Task: estimate the band alignment (HSE06, as a correction to r2SCAN+rVV10) result for the (110) surface of Rb2CdSnTe4 (I-42m) (remark: about 1.5 eV more on a face of like energy).
Answer: lesser of the H₂ and O₂ evolution margins in neutral water at the lowest-energy facet with the HSE06 hybrid functional -1.68 eV